First-principles data

formula; symmetry; functional; bulk modulus [GPa]
F5O7V4; P1; r2SCAN+U; 25
CuSi4Ti4; C2/m; r2SCAN; 156